Computed values

| Formula | Symmetry | Case | Functional | Remark | Isotropic hyperfine parameter A_iso of ¹⁴N [MHz] | ¹⁴N dipolar HFCC A_dip (A∥ = A_iso + 2A_dip) [MHz] | ¹⁴N NQCC [MHz] | ηQ | N↑ − N↓ in the atom's Voronoi cell [electrons] | s contribution to the site's PAW-sphere spin magnetisation [electrons] |
|---|---|---|---|---|---|---|---|---|---|---|
| wurtzite GaN | P63mc | vacancy of Ga next to a vacancy of N, charge +3, spin 3/2, about Cs symmetry, nucleus: N with 3 Ga at 1.93 to 1.94 Å, with the most spin, mean of 3 alike | DFT-HSE06 | a state with opposed spins is lower; the ground state is unsure | 11.1 | 13.0 | 4.55 | 0.04 | 0.879 | 0.023 |